Simulation summary

Calculations on monoclinic NbS2Cl2 [C2/m, No. 12] with derived from perturbation theory for the dielectric response (r2SCAN) yield a difference between the in-plane principal refractive indices of 0.132.

With derived from perturbation theory for the dielectric response (r2SCAN), we obtain for triclinic CuC4N3 [P1, No. 1] a difference between the in-plane principal refractive indices of 0.767.

With derived from perturbation theory for the dielectric response (r2SCAN), we obtain for orthorhombic HfNBr (hafnium nitride bromide) [Pmmn, No. 59] a difference between the in-plane principal refractive indices of 0.142.

With derived from perturbation theory for the dielectric response (r2SCAN), we obtain for Sr(ClO2)2 [Ccce] a difference between the in-plane principal refractive indices of 0.007.

Calculations on orthorhombic YSeCl [Pmmn, No. 59] with derived from perturbation theory for the dielectric response (r2SCAN) yield a difference between the in-plane principal refractive indices of 0.166.

Calculations on monoclinic InTeCl (indium telluride chloride) [C2/m, No. 12] with derived from perturbation theory for the dielectric response (r2SCAN) yield a difference between the in-plane principal refractive indices of 0.364.

With derived from perturbation theory for the dielectric response (r2SCAN), we obtain for orthorhombic ScSF [Pmmn, No. 59] a difference between the in-plane principal refractive indices of 0.323.

With derived from perturbation theory for the dielectric response (r2SCAN), we obtain for In2TeSeCl2 [Cm] a difference between the in-plane principal refractive indices of 0.230.

With derived from perturbation theory for the dielectric response (r2SCAN), we obtain for monoclinic PbO (plumbous oxide) [P21/m, No. 11] a difference between the in-plane principal refractive indices of 0.103.

Calculations on monoclinic Ag(NH3)Br [P21/m, No. 11] with derived from perturbation theory for the dielectric response (r2SCAN) yield a difference between the in-plane principal refractive indices of 0.053.

With derived from perturbation theory for the dielectric response (r2SCAN), we obtain for orthorhombic BiBr2F [Immm, No. 71] a difference between the in-plane principal refractive indices of 0.644.

With derived from perturbation theory for the dielectric response (r2SCAN), we obtain for monoclinic NbS2ICl [C2/m, No. 12] a difference between the in-plane principal refractive indices of 0.258.

With derived from perturbation theory for the dielectric response (r2SCAN), we obtain for monoclinic HfZrSe4S2 [Pm, No. 6] a difference between the in-plane principal refractive indices of 0.498.

Calculations on trigonal Hg3HfTe2F6 [P-3m1, No. 164] with derived from perturbation theory for the dielectric response (r2SCAN) yield a difference between the in-plane principal refractive indices of 0.000.

Calculations on monoclinic CaI3(SCN) [P21, No. 4] with derived from perturbation theory for the dielectric response (r2SCAN) yield a difference between the in-plane principal refractive indices of 0.837.

Calculations on orthorhombic BiSeI (bismuth selenide iodide) [Cmc21, No. 36] with derived from perturbation theory for the dielectric response (r2SCAN) yield a difference between the in-plane principal refractive indices of 0.542.

With derived from perturbation theory for the dielectric response (r2SCAN), we obtain for triclinic LaBr3(ClO2)2 [P-1, No. 2] a difference between the in-plane principal refractive indices of 0.331.

Calculations on monoclinic PdGe2Se4 [P2/m, No. 10] with derived from perturbation theory for the dielectric response (r2SCAN) yield a difference between the in-plane principal refractive indices of 0.368.

Calculations on monoclinic CdGa2Te2Cl4 [P2/m, No. 10] with derived from perturbation theory for the dielectric response (r2SCAN) yield a difference between the in-plane principal refractive indices of 0.271.

With derived from perturbation theory for the dielectric response (r2SCAN), we obtain for InTeBr [P21/c] a difference between the in-plane principal refractive indices of 0.037.

With derived from perturbation theory for the dielectric response (r2SCAN), we obtain for SnGeSe2 [Pmc21] a difference between the in-plane principal refractive indices of 0.208.

With derived from perturbation theory for the dielectric response (r2SCAN), we obtain for monoclinic Mg(SCN)2 (magnesium dithiocyanate) [C2/m, No. 12] a difference between the in-plane principal refractive indices of 0.401.

With derived from perturbation theory for the dielectric response (r2SCAN), we obtain for GaS [C2/m] a difference between the in-plane principal refractive indices of 0.107.

Calculations on orthorhombic SnO (tin(II) oxide) [Pca21, No. 29] with derived from perturbation theory for the dielectric response (r2SCAN) yield a difference between the in-plane principal refractive indices of 0.016.

Calculations on SiOS [Cmc21] with derived from perturbation theory for the dielectric response (r2SCAN) yield a difference between the in-plane principal refractive indices of 0.368.

Calculations on orthorhombic GeOSe [Cmc21, No. 36] with derived from perturbation theory for the dielectric response (r2SCAN) yield a difference between the in-plane principal refractive indices of 0.622.

Calculations on monoclinic Mg(ClO2)2 (magnesium chlorite) [C2/c, No. 15] with derived from perturbation theory for the dielectric response (r2SCAN) yield a difference between the in-plane principal refractive indices of 0.277.

With derived from perturbation theory for the dielectric response (r2SCAN), we obtain for CdAlCl4 [C2/m] a difference between the in-plane principal refractive indices of 0.082.

With derived from perturbation theory for the dielectric response (r2SCAN), we obtain for GeAsSe [Amm2] a difference between the in-plane principal refractive indices of 0.288.

Calculations on ZrNBr [Pmmn] with derived from perturbation theory for the dielectric response (r2SCAN) yield a difference between the in-plane principal refractive indices of 0.136.